## C<sub>16</sub>H<sub>12</sub>O<sub>2</sub>S (P-1, no. 2)
DFT-HSE06 results
computed minimum direct energy gap: 3.56 eV
computed E<sub>g</sub>^SOC: 3.45 eV

## RbCeBe<sub>2</sub>Cl<sub>8</sub> (R-3, no. 148)
DFT-HSE06 results
computed minimum direct energy gap: 4.83 eV

## Tl<sub>2</sub>CdMnBr<sub>6</sub> (R-3, no. 148)
DFT-HSE06 results
computed minimum direct energy gap: 3.01 eV
computed E<sub>g</sub>^SOC: 2.99 eV

## Br4 H2 Mn1 (P-1)
DFT-HSE06 results
computed minimum direct energy gap: 4.23 eV